formula; case; method; remark; net Mo growth per cycle (200 °C) [atoms/nm²]
molybdenum deposition on the (110) face of molybdenum via thermal ALD half-cycles of Mo(N(CH3)2)4 and Zn(C2H5)2; doses: 10 Pa for 2 s then 100 Pa for 10 s, with 5 s purges; a mean-field microkinetic model on rev-vdW-DF2 (worse than guessing on published processes); "this model missed its lab check; the model has no sink for the precursor's carbon, so any that stays limits growth; saturation is unsure, as dense layers rebuild the surface; no growth of Mo, with solid C favoured; that may be false, as this functional puts deposition too far uphill; not yet steady"; 0.00